Simulation summary

We ran r²SCAN on Hf4AuSi4 (space group C2/m) and found that its D(E<sub>F</sub>) with spin-orbit interaction is 0.38 per eV per atom. We ran r2SCAN+rVV10 on rhombohedral Sn<sub>2</sub>BiSb (space group R-3m) and found that its D(E<sub>F</sub>) with spin-orbit interaction is 0.45 per eV per atom. When AgIr4Te8 (space group F-43m) is calculated with r2SCAN+rVV10, the D(E<sub>F</sub>) with spin-orbit interaction is 0.50 per eV per atom. When tetragonal ScHfNb (space group P4/nmm) is calculated with r²SCAN, the D(E<sub>F</sub>) with spin-orbit interaction is 0.94 per eV per atom and the E<sub>coh</sub> with spin-orbit coupling is 5.39 eV/atom.